compound & space group & system & functional & remark & result & lab value \\
\hline
Al3N2P(100) & Imm2 & 8.4 Å slab & PBE & - & surface energy 1.1 J/m2 & - \\
Sn2BiNbO6 & R3 & - & r2SCAN+rVV10 & - & mean electron effective mass 1.06 m_e & - \\
rock-salt RbCl & Fm-3m & (001) surface, 6.5 Å film & PBEsol & - & theoretical band gap 4.8 eV & bulk RbCl (Fm-3m): band gap = 8.3 eV \\
Li2AgSn2 & - & (001)-oriented slab, thickness: approx. 10 Å, indexing: ordered cell, substitution: Zn for outermost Li & PBE & doubtful & density of states within about 0.2 eV of the Fermi level 0.554 states/eV per atom & - \\